Computed values

reaction Ru(C6H6)(chd)* → Ru(cyclo[CH2CHCHCHCHCH])(C6H6)* + H* on Ru(0001) precovered with 5.0 O per nm², 1.59 nm² cell, chd: 1,3-cyclohexadiene
functional: harmonic transition-state theory on optB88-vdW//rev-vdW-DF2
remark: the same calculation in rev-vdW-DF2 missed its lab check on clean surfaces' barriers; may be too fast, as any rise to the separated fragments isn't counted
log10 k_fwd (s⁻¹) at 200 °C: 0.5
log10 k_fwd (s⁻¹) at 300 °C: 2.6
log10 k_fwd (s⁻¹) at 400 °C: 4.1

the reaction CH3C* → CH3* + C* on Mo(110)
functional: harmonic transition-state theory on RPBE//rev-vdW-DF2
log10 k_fwd (s⁻¹) at 200 °C: -4.9
log10 k_fwd (s⁻¹) at 300 °C: -1.9
log10 k_fwd (s⁻¹) at 400 °C: 0.3
log10(k_rev/s⁻¹) at 300 °C, per site at unit coverages: 0.4